Simulation summary

* isolated system of one neutral vanadium atom and one neutral selenium atom, lowest electronic state found, head-on collision, by centre-of-mass energy: scalar-relativistic Hartree-Fock (remark: not checked against measurements) minimum internuclear distance at a collision energy of 1000 eV 0.544 Å, minimum internuclear distance at a collision energy of 3000 eV 0.3813 Å
* isolated system of one neutral tin atom and one neutral tungsten atom, lowest electronic state found, head-on collision, by centre-of-mass energy: scalar-relativistic PBE0 (remark: not checked against measurements) minimum internuclear distance at a collision energy of 300 eV 0.986 Å, minimum internuclear distance at a collision energy of 1000 eV 0.741 Å, minimum internuclear distance at a collision energy of 3000 eV 0.546 Å